Simulation summary

Fe2CuO6 (space group #149) was studied in r²SCAN, where its E_f equals -1.0 eV per atom.
MnSbO3F (space group #9) was studied in a learned potential, on a structure that the potential relaxed and DFT didn't, where its equilibrium volume V_0 from ML force field relaxation only (no DFT relaxation) equals 11.86 Å3/atom, its energy of formation ΔE_f from a machine-learned interatomic potential at the geometry optimized with that potential rather than DFT equals -2.018 eV per atom and its MLIP energy above competing phases (MLIP-relaxed structure, no DFT relaxation) equals 90 meV atom⁻¹.
Within HISS, Sn2InRbSe6 (space group #1) is found to have a calculated HISS band gap of 2.55 eV and an offset of the lowest direct gap above the band gap calculated with HISS of 0.00 eV.
Within r²SCAN, BePd2Co2 (space group #139) is found to have a theoretical density of 9.52 g/cm³, an E_hull (compound itself excluded from the hull) of 284 meV atom⁻¹, a cohesive energy of 4.30 eV per atom and a density of states at the Fermi level of 0.61 per eV per atom.
NiP (space group #61) was studied in GGA-PBE, where its theoretical density equals 5.83 g/cm³, its E_hull (compound itself excluded from the hull) equals 17 meV atom⁻¹, its cohesive energy equals 4.57 eV per atom and its density of states at the Fermi level equals 0.36 per eV per atom.
Al2CoLu (space group #63) was studied in r²SCAN, where its cell volume per atom equals 17 Å3/atom.
Within r²SCAN, AgPdMn4 (space group #123) is found to have a calculated band gap of 0.0 eV.
Within r²SCAN, delta′-SrSiO3 (space group P21/c) is found to have a theoretical density of 3.98 g/cm³, an E_hull (compound itself excluded from the hull) of 26 meV atom⁻¹ and a cohesive energy of 6.24 eV per atom. Experiment gives SrSiO3 (monoclinic, C2/c) a density of 3.65 g/cm³.
Ir4RhCo2Fe (space group #139) was studied in r²SCAN, where its maximum local moment m_max equals 3.23 μ_B, its magnetization equals 0.00 T, its magnitude of the spin polarization at the Fermi level equals 0.0 % and its magnetic energy difference ΔE = E_other − E_FM (lowest-energy other order) equals -100 meV per magnetic atom.
FeWSi (space group #62) (spin polarization neglected) was studied in r²SCAN, where its K_0 equals 291 GPa.
Cs2SiF6 (space group P-3m1) was studied in DD-r2SCANH with spin-orbit coupling, where its calculated band gap equals 13.1 eV.
MgCl2 (space group #60) was studied in HSE, where its calculated smallest direct gap equals 6.17 eV. Experiment gives MgCl2 (R-3m) a band gap of 9.2 eV.
Within r²SCAN, RbInH2 (space group C2/m) is found to have a theoretical density of 3.24 g/cm³, an E_hull (compound itself excluded from the hull) of 42 meV atom⁻¹ and a cohesive energy of 2.15 eV per atom.
NiSc6Si3 (space group #63) (spin polarization neglected) was studied in GGA-PBE, where its theoretical density equals 3.59 g/cm³, its cohesive energy equals 4.97 eV per atom and its density of states at the Fermi level equals 0.76 per eV per atom.
NiTaTe (space group #11) was studied in r2SCAN+rVV10, where its theoretical density equals 10.33 g/cm³, its E_hull (compound itself excluded from the hull) equals 117 meV atom⁻¹, its cohesive energy equals 5.52 eV per atom and its density of states at the Fermi level equals 0.56 per eV per atom.
Within GGA-PBE, FeMnNaH7 (space group #44) is found to have an E_f of 0.0 eV per atom.
CsTaBr2Cl4 (space group C2/c) was studied in G0W0 with the Bethe-Salpeter equation (from r2SCAN) (remark: estimated for the indirect exciton, with the direct one at 2.99 eV), where its calculated G0W0+BSE optical gap equals 2.91 eV.
Within r²SCAN, Bi3Tl3Sr2 (space group #69) is found to have a magnetic moment of 0.0 Bohr magnetons per atom.
Rb2CuInI6 (space group R3) was studied in r2SCAN+rVV10, where its E_f equals -0.9 eV per atom.
Sr3BiO3Br3 (space group R3m) was studied in HSEsol, where its calculated smallest direct gap equals 5.49 eV, its theoretical density equals 5.26 g/cm³ and its E_hull (compound itself excluded from the hull) equals 11 meV atom⁻¹.
Within HSE, BiLa2O3Br3 (space group #12) is found to have a calculated smallest direct gap of 5.11 eV.
Re3PS3 (space group #2) was studied in r2SCAN with spin-orbit coupling, where its r2SCAN spin splitting at the valence band maximum equals 0.000 meV, its Rashba parameter at the VBM (r2SCAN) equals 0.00 eV Å, its CBM spin splitting (r2SCAN) equals 0.000 meV, its Rashba parameter at the conduction band minimum (r2SCAN) equals 0.00 eV Å and its valence-band-edge valley splitting calculated with r²SCAN equals 0.000 meV.
Sc2RbCl2F5 (space group #139) was studied in r2SCAN+rVV10, where its magnetic moment equals 0.0 Bohr magnetons per atom.
In5IrLu (space group #123) was studied in r²SCAN, where its K_0 equals 85 GPa.
Within r²SCAN, Be3Eu3AsP2 (space group #189) is found to have a cell volume per atom of 18 Å3/atom.
Ni2LiSbO6 (space group #146) was studied in r²SCAN, where its magnetic moment equals 0.0 Bohr magnetons per atom.
Within r2SCAN+rVV10, CaAgBi (space group P63mc) is found to have a theoretical density of 7.57 g/cm³, an E_hull (compound itself excluded from the hull) of -25 meV atom⁻¹ and a cohesive energy of 3.29 eV per atom.
VNb3Ta2N3 (space group #8) was studied in GGA-PBEsol, where its cell volume per atom equals 13 Å3/atom.
Within r²SCAN, EuLaO2I2 (space group #99) is found to have a cell volume per atom of 27 Å3/atom.
Within r2SCAN+rVV10, Ca2C6S (space group #166) is found to have a cell volume per atom of 14 Å3/atom.
Within GGA-PBE, SrMnH8 (space group P42/nmc) is found to have a calculated smallest direct gap of 1.80 eV.
GaTlSe2 (space group #119) was studied in HSEsol, where its calculated smallest direct gap equals 1.70 eV and its theoretical density equals 7.08 g/cm³. In the lab, GaTlSe2 (C2/c) shows a density of 6.4 g/cm³.